Calculated properties

| compound | space group | system | method | meta-GGA (r2SCAN) adsorption energy for *H [eV] | E_ads of OOH (r2SCAN) [eV] | r²SCAN adsorption energy difference ΔE_H − ΔE_OOH [eV] |
|---|---|---|---|---|---|---|
| La3Te4 | I-43d | (211) surface | r²SCAN | -0.60 | 1.032 | -1.63 |